crystal & case & theory & remark & overall energy barrier including desorption (largest rise from any state to a later one) [eV] \\
\hline
hydroxylated α-Al2O3(0001), with 15.3 bridging OH per nm² & reaction O-H* + VOCl3 → O-VOCl2* + HCl (first ligand exchange), 1.37 nm² cell & ωB97M-V//r2SCAN+rVV10 & r2SCAN+rVV10 missed its lab check on barriers; a higher saddle may lie on the way; the path ends above the lowest product, and the step's own rise may be far lower; the saddle covers only a later part of the step & 0.49 \\